First-principles data

formula & space group & system & functional & remark & result \\
\hline
SiH3 adsorbed on the Si-terminated (10-12) face of TaSi2 after preadsorption of 3.9 N(CH3)2 species per nm² & - & 1.53 nm² surface supercell & rev-vdW-DF2 & the surface itself rearranges; the layer rearranges into a higher form than its reference, and a lower one may exist & shortest bond from adsorbate Si to surface Si 2.54 Å; shortest bond from adsorbate Si to surface Ta 2.59 Å; shortest bond from adsorbate H to surface Ta 1.86 Å; longest Si-H bond length within the adsorbate 1.85 Å \\
CoSi2 & Fm-3m & fluorite-type structure, in tension along [211], other stresses relaxed & DFT-r2SCAN & - & distance between the Si-Si neighbours that the load stretches most (at 0% tensile strain) 2.656 Å; distance between the Si-Si neighbours that the load stretches most (at 1% tensile strain) 2.685 Å; distance between the Si-Si neighbours that the load stretches most (at 2.5% tensile strain) 2.733 Å; distance between the Si-Si neighbours that the load stretches most (at 5% tensile strain) 2.829 Å; distance between the Si-Si neighbours that the load stretches most (at 7.5% tensile strain) 2.944 Å \\
non-crystalline In–Ga–Zn oxide with [In]:[Ga]:[Zn] = 2:3:1 & - & O atom (bonded to 1 In and 3 Ga at 1.84 to 2.43 Å), pristine, quenched model 6 & r²SCAN with semicore states & such values missed their lab check; a learned potential made the glass & quadrupole coupling C_Q of ¹⁷O -3.24 MHz \\
cubic ordered In0.25Al0.75As & No. 215 & Ba replacing In, alloy with an ordered atomic arrangement & DD-RSH-CAM & this method missed its lab check on levels & zero phonon line (electron capture at charge 0) 1.28 eV; relaxation energy (electron capture at charge 0) 0.25 eV; mean phonon energy (electron capture at charge 0) 23 meV; classical barrier to nonradiative capture (electron capture at charge 0) 1.07 eV; emission peak if radiative (electron capture at charge 0) 1.03 eV; emission width at 300 K (electron capture at charge 0) 0.28 eV \\
amorphous Ga-Zn oxide (Ga:Zn = 1:5) & - & Zn atom (bonded to 4 O; 3.02 Å from the defect) at an O vacancy with one H 2.3 Å away (charge -1; as H on metal; the missing O was bonded to 1 Ga and 3 Zn; the metals nearest to the vacant site are Zn at 1.3 Å, Ga at 1.5 Å, Zn at 2.0 Å, Zn at 2.4 Å and Zn at 3.5 Å) & DFT-r2SCAN & not checked against measurements; a learned potential made the glass; metals trap two of the electrons, and in HSE06 such forms are almost never as stable as charge +1; without the cell's charged background, about 0.2 eV higher per unit of positive charge; with the core hole its sign may differ & initial-state Zn 1s binding-energy shift (relative to its element's mean in the defect-free film) -0.15 eV; initial-state Zn 1s binding-energy shift (relative to the same atom without the defect) 0.25 eV \\
Re(0001) clean surface & - & reaction TiCl4 → TiCl3* + Cl* (dissociative adsorption), surface cell area 1.05 nm² & RPBE//r²SCAN+rVV10 & r2SCAN+rVV10 missed its lab check on barriers; a higher saddle may lie on the way; other bonds change too; the saddle covers only a later part of the step; the saddle covers only part of the step & reverse barrier 0.23 eV \\
substitutional C on an O site with added F near the amorphous HfO2/amorphous InGaZnO4 interface & - & 3.1 Å into the a-InGaZnO4 from interface 1 & HISS & one site in one model; one charge is only metastable; includes a wider rearrangement of the stack; an unsure charge correction; the same calculation in HSE06 missed its lab check & transition level above valence band of amorphous InGaZnO4 (+5/+3) 4.64 eV \\
reactant complex of the gas-phase ligand exchange AlH(CH3)2 + Si(CH3)3(N(CH3)2) → AlH(N(CH3)2)(CH3) + Si(CH3)4 & - & S = 0 & r²SCAN-D4//ωB97X-D3(BJ) & not checked against measurements & enthalpy at 298 K relative to the separated reactants -109.0 kJ/mol \\
polar orthorhombic (Pca21) HfO2 with Al on 6.25% of the cation sites and W on 3.12% of the cation sites & - & stress-free, one quasi-random Hf29Al2WO64 cell, single domain, axis 1 the long one and 3 along the polarization as counted from fluorite & DFT (LDA) & not checked against measurements; uncertain, as one strain is very soft & piezoelectric constant d33 -2.5 pm/V; piezoelectric constant d31 -3.6 pm/V; piezoelectric constant d32 -1.7 pm/V; piezoelectric constant d15 -3.4 pm/V; piezoelectric constant d24 8.5 pm/V \\
the reaction SiH2Cl2* → SiH2Cl* + Cl* on Si-terminated PtSi(011) (axes b < a < c) precovered with 3.8 CH3 per nm² & - & 1.58 nm² cell & harmonic transition-state theory on RPBE//rev-vdW-DF2 & the reactant is unbound in this method, so this means little & log10 of the forward rate constant in s⁻¹ (200 °C) 3.8; log10 of the forward rate constant in s⁻¹ (300 °C) 5.2; log10 of the forward rate constant in s⁻¹ (400 °C) 6.1 \\
molecule of O2 occupying an interstice in an amorphous oxide of Ga and Zn in the atomic ratio 2:1 & - & adjacent to a void, where the charge 0 state is a triplet O2 molecule with no metal bound to either O & HISS & a learned potential made the glass; not checked against measurements, and a related check on crystals missed; one site in one model & effective correlation energy U -1.02 eV \\
orthorhombic HfO2 & No. 29 & N replacing O complexed with Si replacing Hf, charge +1, at a 3-fold site of O, C1 symmetry, local vibrational mode: the 2nd highest of 3, mainly a stretch of O-Si & DFT-r2SCAN & its lab check passed, but had no case like this & isotope shift of the harmonic wavenumber (³⁰Si in place of ²⁸Si at the defect's Si) -6.1 cm-1; isotope shift of the harmonic wavenumber (¹⁸O in place of ¹⁶O at an O 1.66 Å from the defect's Si) -22.3 cm-1 \\
a single Co adatom on Rh(111) under 1.5% of biaxial tension & - & - & r²SCAN+rVV10 & not checked against measurements; the slab's magnetism may be an artefact & hopping diffusion barrier in the easiest direction 0.144 eV \\
tetragonal ordered Mg0.5Zn0.5Se & No. 115 & Bi replacing Mg, alloy with an ordered atomic arrangement & r²SCAN+rVV10 & - & unpaired electrons (charge +1) 0.0; unpaired electrons (charge 0) 1 \\
wurtzite ZnO co-doped with Na (25% of cation sites) and B (25% of cation sites) & - & no applied stress, one SQS realization with cell contents Zn24Na12B12O48, uniformly poled (one domain) & r²SCAN+rVV10 & not checked against measurements & elastic constant C11 129 GPa; elastic constant C12 78 GPa; elastic constant C13 66 GPa; elastic constant C33 106 GPa; elastic constant C44 26 GPa \\
orthorhombic IrSi & No. 62 & Ca replacing Ir & RPBE on r²SCAN geometries & not checked against measurements & solution energy (against bulk Ca and bulk Ir) 1.89 eV \\
a-InZnO (In:Zn = 2:1) & - & In atom (bonded to 6 O; to 5 O without the defect; 3.62 Å from the defect) at an O vacancy (charge +2; the missing O was bonded to 2 In and 2 Zn; nearest metals Zn at 2.0 Å, In at 2.2 Å, Zn at 2.3 Å, In at 2.4 Å and In at 3.6 Å) & DFT-r2SCAN & such values missed their lab check, which had only other elements; a learned potential made the glass; includes a lasting rearrangement of the glass & quadrupole coupling C_Q of ¹¹⁵In 195 MHz; field-gradient asymmetry η 0.68 \\
hydroxylated (0001) surface of hexagonal La2O3 with 10.0 OH groups per nm² & - & surface O atom (bonded to H and 2 La, and to Al of the adsorbate; 0.2 Å above the adsorbate-free surface's top heavy atom) beside the adsorbed product of the step O-H* + AlMe3 → O-AlMe2* + CH4, at a coverage of 0.83/nm² & r²SCAN ΔSCF on r²SCAN+rVV10 geometries & its lab check passed, but had no case like this; one of several forms of this termination; the surface is metastable, as it has a lower form; the product may have lower forms; a little less sure, as it converged slowly & core-level O 1s binding energy (from the vacuum level of the adsorbate-free surface, calibrated to one measured line) 535.46 eV \\
bond cleavage in CH3NC(CH3)NCH2* yielding CH3NC(CH3)N* and CH2* on the Sc/Si-terminated (010) facet of ScSi (axes chosen so that c < a < b) & - & - & RPBE//rev-vdW-DF2 & not checked against measurements & reaction energy (each species adsorbed separately) -0.13 eV \\
monoclinic ZrO2 & P21/c & Al on Zr's site next to Y on Zr's site, charge -1, spin 1/2, about C1 symmetry, nucleus: Zr with 7 O at 2.03 to 2.35 Å, 2.17 Å from the atom with the most spin & PBEsol on HSE06 geometries & this charge is never the stable one; the isotropic part lacks core polarization & axial ⁹¹Zr hyperfine coupling b (A∥ = a + 2b) -0.94 MHz \\
Si2N2O & Cmc21 & Al on Si's site next to Al on Si's site, charge 0, spin 1, about C1 symmetry, nucleus: Al with 1 O at 1.70 Å and 3 N at 1.81 to 1.87 Å, part of the defect, 1.87 Å from the atom with the most spin & DFT-HSE06 & the isotropic part lacks core polarization & isotropic ²⁷Al hyperfine coupling a -11.5 MHz; axial ²⁷Al hyperfine coupling b (A∥ = a + 2b) -0.26 MHz \\
aqueous cleavage of the Si-O bond of SiF-O at a corner of the cube Si8O12, whose other corners bear H (a cluster model of SiO2) by HF & - & plus 3 explicit H2O, etchant conc. 1 M, proceeding associatively & ωB97M-V/SMD//B3LYP-D4 & this method missed its lab check & Gibbs energy barrier at 25 °C (largest rise from the reactants or any minimum reached first) 64.3 kJ/mol; log10 of the Eyring rate per bond in s⁻¹ (25 °C, 1 mol/L of etchant) 1.5; log10 of the second-order Eyring rate constant per bond in L mol⁻¹ s⁻¹ (25 °C, dilute limit) 1.5 \\
4H-SiC & P63mc & interstitial Au, 4H polytype, charge 0, spin 1/2, about C1 symmetry, nucleus: Au with 3 C at 1.98 to 2.41 Å and 4 Si at 2.15 to 2.58 Å, part of the defect, 2.15 Å from the atom with the most spin & DFT-HSE06 & transition-metal guests' couplings missed their lab check; this charge is never the stable one & principal ¹⁹⁷Au hyperfine value (smallest in size) -0.37 MHz; principal ¹⁹⁷Au hyperfine value (middle in size) -0.92 MHz; principal ¹⁹⁷Au hyperfine value (largest in size) 4.37 MHz; core-polarization part of the isotropic ¹⁹⁷Au hyperfine coupling 0.14 MHz \\
cubic AuAl2 & No. 225 & Ga replacing Al & PBEsol on r²SCAN geometries & not checked against measurements & solution energy (against bulk Ga and bulk Al) 0.33 eV \\
gaseous TaCl5(OH2) & - & name: aquapentachlorotantalum & G0W0@ωB97X-D3(BJ)//ωB97X-D3(BJ) & not checked against measurements & binding energy of occupied level 1 (counted from the highest, with levels of like energy grouped) 10.8 eV; binding energy of occupied level 2 (counted from the highest, with levels of like energy grouped) 11.5 eV; binding energy of occupied level 3 (counted from the highest, with levels of like energy grouped) 11.7 eV; binding energy of occupied level 4 (counted from the highest, with levels of like energy grouped) 12.2 eV; binding energy of occupied level 5 (counted from the highest, with levels of like energy grouped) 12.8 eV; binding energy of occupied level 6 (counted from the highest, with levels of like energy grouped) 13.0 eV \\
zinc blende AlN with C on 4.17% of the anion sites and O on 4.17% of the anion sites & - & unstrained Al48C2N44O2 supercell & DFT (LDA) & the same calculation in HSE06 missed its lab check & theoretical band gap (counting any defect levels) 2.40 eV \\
the reaction Ru(acac)2(CO)2* → Ru(acac)2(CO)* + CO* on Al-terminated RuAl(100) & - & acac: acetylacetonate & harmonic transition-state theory on rev-vdW-DF2 & this method missed its lab check on barriers; the barrier may be far too high, as the path may not begin at the reactant's lowest pose & log10 of the forward rate constant in s⁻¹ (200 °C) -11.5; log10 of the forward rate constant in s⁻¹ (300 °C) -7.3; log10 of the forward rate constant in s⁻¹ (400 °C) -4.3 \\
supported Nb_5 cluster on bare GaN(10-10) & - & lowest-energy 3D or upright configuration & r²SCAN+rVV10 & the program warned about an electronic state & shortest Nb-Nb distance within the cluster 2.33 Å; shortest distance to a surface N atom 1.91 Å; net Bader charge on the cluster 2.92 e; net Hirshfeld spin moment on the cluster 0.9 μB; adhesion energy against the free cluster frozen in this shape (positive if bound) 13.59 eV \\
InGaZnO4 (space group R3m) doped with 1.4×10²¹ cm⁻³ V on 11.1% of the Zn sites & - & crystalline, Ga and Zn in distinct layers, ordered neutral dopants, lattice constants fixed at pristine r2SCAN values, SOC neglected & DFT-r2SCAN & not checked against measurements; one dopant per cell can't show mixed charge states & number of free electrons per dopant 1 \\
a-GaZnO (Ga:Zn = 5:1) & - & O atom (bonded to 2 Ga and 1 Zn; to 3 Ga and 1 Zn without the defect; 2.38 Å from the defect) at an O vacancy (charge +2; the missing O was bonded to 3 Ga; nearest metals Ga at 2.2 Å, Ga at 2.4 Å, Ga at 2.5 Å, Ga at 2.5 Å and Ga at 2.8 Å) & DFT-r2SCAN & such values missed their lab check; a learned potential made the glass; includes a lasting rearrangement of the glass; the sign means little, as η is near 1 & quadrupole coupling C_Q of ¹⁷O -4.86 MHz; field-gradient asymmetry η 0.97 \\
ordered Hf0.5Zr0.5O2 & No. 7 & O self-interstitial, total magnetization (μB): 1 for q = +1, 0 for q = 0 & DFT-HSE06 & one charge is never the lowest (negative U) & mass-weighted displacement ΔQ between the charge states (+1/0) 2.70 amu^½ Å; largest displacement of an atom between the charge states (+1/0) 0.21 Å \\
parallel-plate capacitor of wurtzite-type Al0.67Sc0.33N(0001) with both Pt(111) plates grounded & - & 8 cation planes, ordered alloy with zigzag minority-cation chains, fcc Pt in-plane strained to the film, abrupt interfaces and one domain, metal atoms of the top electrode's first plane replaced by Mo, polarization pointing out of the film at the top interface & RPBE on r²SCAN+rVV10 geometries & the same calculation in HSE06 missed its lab check; an electrode reconstructed & electron barrier (interface that the polarization points away from) 1.60 eV; electron barrier (interface that the polarization points toward) 1.32 eV; hole barrier (interface that the polarization points away from) 1.30 eV; hole barrier (interface that the polarization points toward) 1.57 eV \\